First-principles data

Within r²SCAN, the recoil ejection of Br from the surface of Si(100)-(2×1), with one H on each dimer atom, then modified (H replaced by Br: 5.1 per nm²) (kick along the outward normal to the Br atom, which has 1 Br-Si bond to the surface and is outermost, 1.18 nm² cell at 0 K) is found to have a length of its Br-Si bond to the surface (before the kick) of 2.23 Å and a Bader charge of the kicked Br (before the kick) of -0.66 e.